Computed values

Formula & System & Method & Remark & Result \\
\hline
HfO₂ (tetragonal, P42/nmc) with [La] = 12.5% of cation sites, compensating [V_O] = 3.12% of O sites and the dopants filling consecutive cation planes normal to the FE-phase b axis one by one & stress-free, Hf28La4O62 cell & r2SCAN+rVV10 & the tetragonal cell is distorted, and is tetragonal only on average & mean Bader charge of La 2.15 e; mean Bader charge of Hf 2.73 e; mean Bader charge of O -1.37 e \\
antipolar ZrO₂ (orthorhombic, Pbca, No. 61) with site occupancies of 6.25% La (cation) and 3.12% H (anion) & stress-free, one quasi-random Zr30La2O62H2 cell & r2SCAN+rVV10 & - & mean Bader charge of La 2.12 e; mean Bader charge of Zr 2.68 e; mean Bader charge of O -1.34 e; mean Bader charge of H -0.63 e \\